[r2SCAN meta-GGA] Sn2Cs2S3 (space group I213, cubic), (110) surface: surface energy = 0.21 J/m²
[r2SCAN meta-GGA] TaGaSrBaO6 (space group F-43m, cubic), (111) surface: surface energy = 1.47 J/m²
[r2SCAN meta-GGA] SnZrO4 (space group Pmmm, orthorhombic), (100) surface: surface energy = 1.27 J/m²
[r2SCAN meta-GGA] CdSc2O4 (space group Pnma), (101) surface: surface energy = 1.28 J/m²
[r2SCAN+rVV10] TiBaTeO6 (space group Pmc21, orthorhombic), (010) surface: surface energy = 1.00 J/m²
[r2SCAN meta-GGA] CdCu2SiS4 (space group Pc, monoclinic), (010) surface: surface energy = 0.37 J/m²
[r2SCAN meta-GGA] double perovskite ScBa2SbO6, (210) surface: surface energy = 1.40 J/m²
[DFT (PBEsol)] Re4VTa5 (space group P4/mmm, tetragonal), (111) surface: surface energy = 3.41 J/m²
[r2SCAN meta-GGA] dinickel boride (space group Fm-3m, cubic), (111) surface, non-spin-polarized: surface energy = 2.00 J/m²
[r2SCAN meta-GGA] ScMgLiTeSe2 (space group R3m, rhombohedral), (0001) surface: surface energy = 0.32 J/m²
[r2SCAN meta-GGA] In2Zn2Pd5 (space group P4/mmm, tetragonal), (201) surface: surface energy = 1.17 J/m²
[r2SCAN+rVV10] SC16 GaAs (space group Pa-3), (100) surface: surface energy = 0.72 J/m² [expt.: GaAs (zinc-blende, F-43m): surface energy = 0.86 J/m² ((110) face)]
[r2SCAN+rVV10] Ga14Au8K (space group I4/mmm, tetragonal), (001) surface, a different cut: surface energy = 0.79 J/m²
[r2SCAN meta-GGA] CsHg2AlSe4 (space group P3121), (0001) surface: surface energy = 0.18 J/m²
[r2SCAN+rVV10] NbRhGe (space group P-62m), (10-11) surface: surface energy = 2.35 J/m²
[r2SCAN meta-GGA] Ag2La2Ca2Se3S3 (space group Pmn21, orthorhombic), (010) surface: surface energy = 0.70 J/m²
[r2SCAN meta-GGA] hafnium tungstate (space group P2, monoclinic), (101) surface: surface energy = 1.10 J/m²
[r2SCAN meta-GGA] MoZr5 (space group C2/m, monoclinic), (001) surface: surface energy = 1.78 J/m²
[r2SCAN meta-GGA] holmium oxysulfate (space group C2/c, monoclinic), (310) surface: surface energy = 0.76 J/m²
[DFT (PBEsol)] Pt5BaSi (space group P4/mmm, tetragonal), (211) surface: surface energy = 0.77 J/m²
[r2SCAN meta-GGA] nickel difluoride (space group Pbcn, orthorhombic), (111) surface: surface energy = 0.81 J/m²
[r2SCAN meta-GGA] Ni3BaGe2 (space group P63/mmc, hexagonal), (0001) surface, alternative slab cut, spin polarization off: surface energy = 1.12 J/m²
[r2SCAN+rVV10] BiLiTe2 (space group Fdd2, orthorhombic), (111) surface: surface energy = 0.37 J/m²
[r2SCAN meta-GGA] AlIn2CuLi2Te6 (space group I-42d, tetragonal), (105) surface: surface energy = 0.37 J/m²